Calculated properties

β-Ga2O3 (space group C2/m), Ca on Ga's site next to interstitial Ga, charge +1, spin 1/2, on the Ga site with 6 O at a mean 2.00 Å, about C1 symmetry, nucleus: O with 4 Ga at 1.90 to 2.11 Å, 2.92 Å from the atom with the most spin | HSE (remark: this charge is never the stable one) | isotropic hyperfine interaction with the oxygen-17 nucleus -79.7 MHz | electron–nuclear dipolar coupling constant T for ¹⁷O (A∥ = A_iso + 2T) -10.0 MHz | ¹⁷O C_Q -2.08 MHz | asymmetry parameter η 0.60 | Voronoi spin population of the atom 0.070 electrons | PAW-sphere s spin population of the atom 0.009 electrons
B diffusion along the Σ11 (332)[1-10] symmetric tilt grain boundary in bcc W | GGA-PBEsol (remark: the same calculation in r2SCAN missed its lab check) | excess energy of B on a substitutional site over the most favorable B configuration there 1.08 eV | relative energy of interstitial B, referenced to the most stable B state there 0.00 eV
HI* dissociation into H* and I* on CH2CHCHCH2-covered Mo(110) (CH2CHCHCH2 coverage 1.8 nm⁻²), A = 1.12 nm² | harmonic transition-state theory on optB88-vdW//rev-vdW-DF2 (remark: the same calculation in rev-vdW-DF2 missed its lab check on clean surfaces' barriers; the layer has a lower arrangement that the search missed; any barrier to entering the layer is left out; the saddle is mainly another motion than the bond's breaking) | log10 of the reactive uptake coefficient at 300 °C, excluding site blocking by the layer 0.0
amorphous InGaZnO_x (In/Ga/Zn molar ratio 1/1/4), Zn atom (with a share of the trapped electrons; neighbours O at 2.04, 2.07 and 2.11 Å; nearest metal Zn at 2.67 Å; 1.57 Å from the defect) at an O vacancy with one H 3.4 Å away (charge -1; as H on metal; the missing O was bonded to 1 Ga and 2 Zn; the metals nearest to the vacant site are Zn at 1.6 Å, Zn at 1.7 Å, Zn at 2.1 Å, Zn at 2.2 Å and Zn at 3.3 Å) | HSE06 ΔSCF on r2SCAN geometries (remark: not checked against measurements; a learned potential made the glass; it may ionize in a larger cell; metals trap two of the electrons, and in HSE06 such forms are almost never as stable as charge +1; includes a lasting rearrangement of the glass; without the cell's charged background, about 0.2 eV higher per unit of positive charge) | XPS chemical shift ΔE_b of the Zn 2p level relative to its mean in the defect-free film -0.08 eV
an O vacancy with added 2 H near the interface of amorphous SiO2 on amorphous InGaZnO4, 3.1 Å into the amorphous InGaZnO4 from interface 2 | r²SCAN (remark: one site in one model; shallow levels aren't counted; the passivant doesn't stay bonded at the defect) | stable charge state at the VBM of amorphous InGaZnO4 4 e | q at E_F = E_CBM of amorphous InGaZnO4 2 e
the aqueous cleavage of the Si-Ge bond of Si(OH)2F-GeH3 (a cluster model of SiGe) by HF2⁻, 3 further explicit waters, etchant at 1 mol/L, associative path | PBE0-D3(BJ)/SMD//B3LYP-D4 (remark: this method missed its lab check) | relative Gibbs energy of the pre-reactive complex (25 °C, separated reactants as zero) 9.4 kJ mol⁻¹ | relative Gibbs energy of TS1 (Si-F formation, 25 °C, separated reactants taken as zero) 32.0 kJ mol⁻¹ | free-energy difference at 25 °C (first intermediate, an adduct, minus separated reactants) 15.9 kJ mol⁻¹ | relative free energy of TS2 at 25 °C (Si-Ge cleavage, separated reactants taken as zero) 46.0 kJ mol⁻¹ | ΔG of the second intermediate vs. separated reactants (bond broken, new group bound to the center, 25 °C) 12.9 kJ mol⁻¹ | Gibbs free energy of TS3 (3 H transfers) relative to the separated reactants at 25 °C 16.0 kJ mol⁻¹
aqueous complexation reaction [Ir(H2O)6]3+ + C3H4N2 = [Ir(C3H4N2)(H2O)5]3+ + H2O, ligand, in any protonation state: imidazole | PBE0-D3(BJ)/SMD//B3LYP-D4 with no outer waters (remark: the same calculation in ωB97M-V/SMD missed its lab check; the method's mean absolute error on like measurements is 10.0 log units) | log K for binding at 25 °C 16.0
gaseous MnBr(CO)4, name: bromotetracarbonylmanganese | G0W0@ωB97X-D3(BJ)//ωB97X-D3(BJ) (remark: not checked against measurements) | binding energy of the occupied level numbered 13 from the HOMO, degenerate sets counted once 19.5 eV | binding energy of the occupied level numbered 14 from the HOMO, degenerate sets counted once 20.1 eV | binding energy of the occupied level numbered 15 from the HOMO, degenerate sets counted once 23.0 eV | binding energy of the occupied level numbered 16 from the HOMO, degenerate sets counted once 35.6 eV